Formula & Symmetry & System & Method & Remark & Result & experiment \\
\hline
TiNi$_9$Si$_2$ & P4/mmm, No. 123 & - & DFT (r2SCAN) & - & N(E) within ~0.4 eV of E$_F$ 0.588 states/eV per atom & - \\
Gd2NCl3 & Pbcn & neutral N vacancy, 24-atom cell, from the pure elements & DFT (r2SCAN) & doubtful: it includes the strain energy of another functional's geometry & formation energy 5.14 eV & - \\
HfSnS2Se2 & C2/m & P substituting for S (next to 3 Sn), 1 in 8 & LAK & doubtful & total magnetic moment per cell 1 μB; largest on-site spin moment 0.217 μB & - \\
silica & Ibam, No. 72 & selenium substitutional on oxygen (site 1 of 2), 2.08% Se substitution & hybrid DFT (HSE06) & - & calculated max. energy gap near E$_F$ 5.462 eV; calculated occupied-unoccupied gap 5.462 eV & undoped SiO2 (phase not stated): band gap 9.0 eV (indirect) \\
MoRu$_3$Al$_2$ (110) & P4/mmm, No. 123 & 6.3 Å thick film & DFT (r2SCAN) & - & workfunction 4.87 eV & - \\
Ti$_2$Fe$_3$Sb$_2$ & R3m, No. 160 & - & DFT (PBEsol) & - & lowest optical phonon frequency at Γ (imaginary shown as negative) 134.7 cm^-1 & - \\
Fe$_2$IrRh$_6$ (001) & C2/m, No. 12 & 12.9 Å thick film & DFT (PBEsol) & - & γ$_{surf}$ 2.49 J/m2 & - \\
L12 Ni$_3$Ge & - & molybdenum substitutional on germanium, 1 of 8 replaced & DFT (PBEsol) & - & substitution energy E$_{sub}$ 1.27 eV & - \\
In$_5$Al$_2$As$_7$ & I$\bar{4}$m2, No. 119 & titanium substitutional on indium (site 3 of 3), 1 of 10 replaced & DFT (r2SCAN) & - & a 4.206 Å; unit cell dimension c 42.02 Å; avg. dopant–NN distance (4 neighbors) 2.543 Å; ΔV$_{atom}$/V$_{atom}$ -0.709 % & - \\
RhMn$_3$Te$_8$ & - & two-dimensional structure & hybrid DFT (HSE06) & - & N(E) within ~0.4 eV of E$_F$ 0.262 states/eV per atom; spin polarization near the Fermi level 47.64 %; largest on-site spin moment 3.710 μB & - \\
hafnium disulfide & I4$_1$/amd, No. 141 & arsenic substitutional on sulfur, 1 of 16 replaced & PET-OMat-S (machine-learned potential) & - & substitution energy E$_{sub}$ 2.72 eV & - \\
TiIrSi & Pnma, No. 62 & neutral titanium on the iridium site, 24-atom host supercell & PBEsol+DMFT & - & long-time d-shell moment in the paramagnet (maximum over sites) 0.172 μB; max. d-shell μ$_{inst}$ 1.626 μB & - \\